DFT results

Task: estimate the DFT (r2SCAN) result for Sr_Hf-Sr_Hf in ordered Hf₀.₅Zr₀.₅O₂ in Pc, No. 7 (an ordered alloy, in its lowest form at each charge) (remark: not checked against measurements).
Answer: lowest principal value of the elastic dipole (positive if it expands the crystal) (charge -2, Fermi level at the valence band top) 29.5 eV, middle principal value of the elastic dipole (positive if it expands the crystal) (charge -2, Fermi level at the valence band top) 39.3 eV and highest principal value of the elastic dipole (positive if it expands the crystal) (charge -2, Fermi level at the valence band top) 42.6 eV

Q: What does hybrid DFT (HSE06) give for Ca on Ga's site next to a vacancy of O in beta-Ga2O3 in C2/m (in its lowest form at each charge) (remark: not checked against measurements)?
A: The lowest principal value of the elastic dipole (positive if it expands the crystal) (charge -1, Fermi level at the valence band top) is 3.6 eV, the middle principal value of the elastic dipole (positive if it expands the crystal) (charge -1, Fermi level at the valence band top) is 9.0 eV and the highest principal value of the elastic dipole (positive if it expands the crystal) (charge -1, Fermi level at the valence band top) is 9.3 eV.

Q: What does DFT (r2SCAN) give for Nᵢ-Nᵢ in 4H-silicon carbide in P6₃mc, No. 186 (in its lowest form at each charge) (remark: not checked against measurements)?
A: The lowest principal value of the elastic dipole (positive if it expands the crystal) (charge -2, Fermi level at the valence band top) is 16.3 eV, the middle principal value of the elastic dipole (positive if it expands the crystal) (charge -2, Fermi level at the valence band top) is 19.8 eV and the highest principal value of the elastic dipole (positive if it expands the crystal) (charge -2, Fermi level at the valence band top) is 46.4 eV.

Q: What does DD-r2SCAN give for N on O's site next to Si on Al's site in theta-Al2O3 in C2/m (in its lowest form at each charge) (remark: the pair may not be bound; not checked against measurements)?
A: The lowest principal value of the elastic dipole (positive if it expands the crystal) (charge +2, Fermi level at the valence band top) is -12.7 eV, the middle principal value of the elastic dipole (positive if it expands the crystal) (charge +2, Fermi level at the valence band top) is 5.9 eV and the highest principal value of the elastic dipole (positive if it expands the crystal) (charge +2, Fermi level at the valence band top) is 11.5 eV.